A neutral Al vacancy (site 2 of 2) in Al3Sn in I4/mmm (32-atom cell, Al-rich) was studied in LAK (remark: doubtful: it includes the strain energy of another functional's geometry), where its formation energy equals -0.16 eV. Within PBEsol, a neutral Sb interstitial (Sb_i) in Ga7PAs5Sb in #8 (42-atom supercell, referenced to the pure elements) is found to have a formation energy of 3.12 eV. Within optB88-vdW, a neutral P vacancy in Ga2NP in R3m (28-atom cell, from the pure elements) (remark: doubtful: it includes the strain energy of another functional's geometry) is found to have a formation energy of 0.30 eV. Within r2SCAN, a neutral F interstitial in Sc4Y3N7 in C2/m (42-atom cell, from the pure elements) is found to have a formation energy of -0.64 eV. The neutral Ca vacancy (VCa) in CaYPS in #47 ((100) biaxial strain ε = -1.6% (indexed on the ordered crystal's axes), 32 atoms per cell, elemental reference states) was studied in PBEsol, where its formation energy equals 5.71 eV. Within r2SCAN, a neutral Br-on-I antisite in a sheet of La2C2IBr (24-atom cell, from the pure elements) (remark: doubtful: it includes the strain energy of another functional's geometry) is found to have a formation energy of -0.67 eV. The neutral N vacancy (VN) (next to 3 Mo and 3 W) in W2MoN3 in #187 (24-atom supercell, referenced to the pure elements) was studied in PBE (remark: doubtful: it includes the strain energy of another functional's geometry), where its formation energy equals 0.52 eV. A neutral O interstitial (O_i) in spinel zinc thioaluminate (28-atom supercell, referenced to the pure elements) was studied in MACE-MPA-0 (machine-learned potential), where its formation energy equals -0.70 eV. A neutral Al-on-Cu antisite (AlCu) (site 3 of 3) in Ag3Cu3AlSn in #6 (32-atom supercell, referenced to the pure elements) was studied in r2SCAN, where its formation energy equals -0.07 eV. Within r²SCAN+SOC, the neutral Si vacancy (VSi) (next to 4 Ge) in GeSiCSn in #6 (24-atom supercell, referenced to the pure elements) (remark: doubtful: it includes the strain energy of another functional's geometry) is found to have a formation energy of 0.65 eV. Within PBE+D4, a neutral Bi-on-Lu antisite in LuBi2O4Cl in P4/mmm (32-atom cell, from the pure elements) (remark: doubtful: it includes the strain energy of another functional's geometry) is found to have a formation energy of 6.73 eV. A neutral C-on-N antisite (next to 6 Hf) in HfZrCN in R-3m (32-atom cell, from the pure elements) was studied in PBEsol, where its formation energy equals 1.92 eV. Within MACE-MPA-0 (machine-learned potential), a neutral Al vacancy in wurtzite AlN in P63mc (36-atom cell, Al-rich) is found to have a formation energy of 8.36 eV. The neutral O vacancy (VO) (next to 2 Al and 2 In) in InAlO3 in #155 (40-atom supercell, referenced to the pure elements) was studied in SevenNet-0 (machine-learned potential), where its formation energy equals 3.39 eV. The neutral O vacancy (VO) (4-fold site) in polar orthorhombic zirconia (24-atom simulation cell, Zr-rich chemical potentials) was studied in LDA (remark: doubtful: it includes the strain energy of another functional's geometry), where its formation energy equals 0.83 eV. A neutral He interstitial in alpha-B in R-3m (48-atom cell, from the pure elements) was studied in PBEsol, where its formation energy equals 1.45 eV.